Simulation summary

We ran r²SCAN on HSE06 geometries on the (Fe_Ga + Sc_Ga) complex in wurtzite gallium mononitride (charge 0, spin 5/2, about C1 symmetry, nucleus: Sc with 4 N at 2.05 to 2.07 Å, part of the defect, 3.21 Å from the atom with the most spin) (remark: not checked against measurements) and found that its quadrupole coupling eQVzz/h of ⁴⁵Sc is -5.54 MHz.
When the (Sc_Hf + H_i) complex in ferroelectric orthorhombic hafnium(IV) oxide (charge -1, spin 1/2, about C1 symmetry, nucleus: Sc with 7 O at 2.11 to 2.31 Å and 1 H at 2.39 Å, part of the defect, 2.39 Å from the atom with the most spin) is calculated with DD-PBE0 on HSE06 geometries (remark: not checked against measurements; this charge is never the stable one; the electron may be partly the host's own), the quadrupole coupling eQVzz/h of ⁴⁵Sc is -9.97 MHz.
When the (Sc_Hf + V_O) complex in hafnium zirconate (HfZrO4) (No. 7) (polar orthorhombic phase, Hf and Zr in alternate (001) planes, charge 0, spin 1/2, on the O site with 2 Hf and 1 Zr at a mean 2.11 Å, about C1 symmetry, nucleus: Sc with 6 O at 2.11 to 2.29 Å, part of the defect, 3.91 Å from the atom with the most spin) is calculated with DD-PBE0 on HSE06 geometries (remark: not checked against measurements), the quadrupole coupling eQVzz/h of ⁴⁵Sc is -24.7 MHz.